First-principles data

## TaZr2NbO8 (space group P-4m2), P = 2.5 GPa
GGA-PBE results
remark: doubtful
D(E) averaged from about 0.4 eV below to about 0.4 eV above EF: 0.520 states/eV per atom